hexagonal LiPd(0001)/trigonal Ge₂Sb₂Te₅(0001) interface; r2SCAN+rVV10 (remark: this method failed a lab check: work of separation); work of separation (WoS) 1.16 J m-2
ilmenite-structured ZnTiO₃(101̄4) covered by Cu(001); r2SCAN+rVV10 (remark: this method failed a lab check: a work of adhesion's change between two substrates); interfacial cleavage energy 1.26 J m-2; work of adhesion (lesser of the work of separation and twice the metal surface energy) 1.26 J m-2; contact angle 112 deg